Calculated properties

Within r2SCAN+rVV10, intermetallic BaPd2Sn (No. 194) is found to have a magnetic moment of 0.00 μB/atom.

Within r²SCAN, intermetallic Pr4FeSn8 (No. 25) is found to have a density of 7.32 g/cm³, an energy above competing phases of 26 meV/atom and a states at Fermi level of 0.34 per eV per atom.

zinc-blende GaN (F-43m) was studied in r²SCAN, where its density equals 6.11 g/cm³, its energy above competing phases equals 7 meV/atom and its cohesive energy equals 4.46 eV/atom. In experiments on it, the density is 6.02 g/cm³ (zinc blende, 300 K, X-ray density). In experiments on GaN (P63mc), the cohesive energy is 4.48 eV per atom (printed per chemical bond, four bonds per atom pair).

Within r²SCAN, intermetallic MnAu2 (No. 139) (remark: the magnetic order is undecided) is found to have a largest atomic moment of 4.15 μB, a magnetisation of 0.98 T, a size of the spin polarisation at Fermi level of 14 % and a lead of parallel spins over the best other order of 2.1 meV per magnetic atom. In the lab, MnAu2 (I4/mmm) shows an ordered moment of 3.04 μB (tetragonal, for Mn, 290 K) and a saturation moment per atom of 1.16 μB (tetragonal, in a saturating field, field-induced ferromagnetic state, extrapolated to infinite field and 0 K, magnetization).